Simulation summary

Compound; Symmetry; Case; Theory; Work function φ [eV]
Fe2Zr3Si4; #12; (010) surface, 3.9 Å thick; HISS; 3.61
Au5Zn2; C2/c; (001) surface, 11.0 Å film; GAM; 4.47
L12 MnPt3; #221; (311) surface, 5.8 Å thick; PBEsol+SOC; 5.06
Au3Sn2; #43; (010) surface, 3.5 Å thick; DFT (r2SCAN); 4.49
Pt5Ge2; #15; (110) surface, 9.9 Å thick; DFT (PBEsol); 5.40
Hf2ZnC; #194; (10-10) surface, 5.6 Å thick; DFT-LDA; 3.43
MoVC2; #164; (10-10) surface, 9.9 Å thick; DFT (r2SCAN); 4.59
Y2Sc2CSb2; #139; (100) surface, 8.9 Å thick; DFT (r2SCAN); 3.38
Ta3B2; P4/mbm; (101) surface, 8.7 Å film; HSE12s; 3.88
Zr4Sb2AsP; P-3m1; (11-20) surface, 3.8 Å film; hybrid DFT (HSE06); 4.60
YbPb3; -; (111) film, about 8 Å thick, with Pd for the outermost Pb; DFT (PBEsol); 3.56
LaIrZn; #62; (001) surface, 12.3 Å thick; r2SCAN+SOC; 2.49
Mg2PtPd3; Cmmm; (100) surface, 4.0 Å film; optB88-vdW; 4.69
Nb6Mo5Pt; #71; (001) surface, 20.3 Å thick; HSE12; 4.64
TaPt; #51; (001) surface, 9.9 Å thick; hybrid DFT (HSE06); 3.90
CeCoGe3; #107; (100) surface, 10.6 Å thick; hybrid DFT (HSE06); 4.10